LiHf2Al9 (space group P4/mmm) by DFT-r2SCAN → unscreened plasma energy of free electrons 5.43 eV, least unscreened plasma energy over polarisations 5.10 eV, lowest plasmon 16.17 eV, plasmonic quality −ε1/ε2 at 633 nm 0.05, sunlight absorbed by an opaque piece 35 %, daylight through a 10 nm film 14 %
ZnAuPdBa (space group R3m) by DFT-r2SCAN → unscreened plasma energy of free electrons 4.27 eV, least unscreened plasma energy over polarisations 2.35 eV, lowest plasmon 7.86 eV, plasmonic quality −ε1/ε2 at 633 nm 0.77, sunlight absorbed by an opaque piece 39 %, daylight through a 10 nm film 45 %
Ba3Sb2F (space group Cmcm) by r2SCAN+rVV10 → unscreened plasma energy of free electrons 2.33 eV, least unscreened plasma energy over polarisations 0.07 eV, lowest plasmon 8.18 eV, sunlight absorbed by an opaque piece 70 %, daylight through a 10 nm film 54 %, width of hyperbolic range 0.44 eV
InRh5Zr2 (space group Pbam) by DFT-r2SCAN → unscreened plasma energy of free electrons 3.19 eV, least unscreened plasma energy over polarisations 2.82 eV, lowest plasmon 12.56 eV, sunlight absorbed by an opaque piece 45 %, daylight through a 10 nm film 14 %, width of hyperbolic range 0.00 eV
Ga2Ag4Cu (space group Cmmm) by DFT-r2SCAN → unscreened plasma energy of free electrons 6.57 eV, least unscreened plasma energy over polarisations 4.60 eV, lowest plasmon 10.05 eV, plasmonic quality −ε1/ε2 at 633 nm 0.68, sunlight absorbed by an opaque piece 27 %, daylight through a 10 nm film 23 %
Ca2PdIn6 (space group P-3m1) by DFT-r2SCAN → unscreened plasma energy of free electrons 5.21 eV, least unscreened plasma energy over polarisations 4.99 eV, lowest plasmon 11.29 eV, plasmonic quality −ε1/ε2 at 633 nm 0.98, sunlight absorbed by an opaque piece 28 %, daylight through a 10 nm film 31 %
Cu3PtPd4 (space group Immm) by DFT-r2SCAN → unscreened plasma energy of free electrons 4.30 eV, least unscreened plasma energy over polarisations 3.29 eV, plasmonic quality −ε1/ε2 at 633 nm 0.71, sunlight absorbed by an opaque piece 29 %, daylight through a 10 nm film 25 %, width of hyperbolic range 0.00 eV
Zn17MgCa (space group R3m) by DFT-r2SCAN → unscreened plasma energy of free electrons 5.15 eV, least unscreened plasma energy over polarisations 5.07 eV, lowest plasmon 11.91 eV, plasmonic quality −ε1/ε2 at 633 nm 0.55, sunlight absorbed by an opaque piece 23 %, daylight through a 10 nm film 11 %